Computed values

Task: estimate the DFT-r2SCAN result for the (001) surface of CaDyLuTa2WN6 in C2221 (remark: may be polar).
Answer: surface energy 3.65 J/m2

Q: What does G0W0@r2SCAN give for Ca₂InGa₂GeSi₂O₁₂F in P2₁/m, No. 11 (start: r²SCAN, carriers: holes)?
A: The hole mass by G0W0, in the lightest direction is 1.66 mₑ, the hole mass by G0W0, in the heaviest direction is 9.90 mₑ, the density-of-states mass of the holes by G0W0 is 3.41 mₑ, the assured density-of-states mass of the holes by G0W0 is 3.41 mₑ, the complexity factor of the holes by G0W0 is 1.0 and the assured complexity factor of the holes by G0W0 is 1.0.

Q: What does DFT-r2SCAN give for CaIr₂P₂ in I4/mmm, No. 139?
A: The shear modulus is 82 GPa and the Young's modulus is 211 GPa.

Q: What does DFT-r2SCAN give for MgTaVCoIr₂Sb₃ in Cc, No. 9?
A: The calculated band gap is 0.78 eV.